compound	symmetry	system	method	result
TaCo	P4/nmm	on the lattice of TaRh	DFT-r2SCAN	electronic density of states near the Fermi level (within about 0.2 eV) 0.851 states/eV per atom; mean carrier speed at the Fermi energy 2.638 10⁵ m/s; spin polarization near the Fermi level -48.26 %; largest local spin magnetic moment μ_spin 1.661 μ_B
LaYNi₄Ga₂	P6̄m2, no. 187	-	DFT (LDA)	electronic density of states near the Fermi level (within about 0.2 eV) 0.606 states/eV per atom
Cu₂ZnSi₂	C2/m, no. 12	cell parameters taken from Ag₂ZnSi₂	revTPSS	electronic density of states near the Fermi level (within about 0.2 eV) 0.429 states/eV per atom
ScPtCo₂	P4/mmm, no. 123	-	DFT-r2SCAN	electronic density of states near the Fermi level (within about 0.2 eV) 0.464 states/eV per atom; mean carrier speed at the Fermi energy 3.610 10⁵ m/s; spin polarization near the Fermi level -73.64 %; Voigt–Reuss–Hill shear modulus 68.25 GPa; E_VRH 178.7 GPa; elastic stiffness c11 231.3 GPa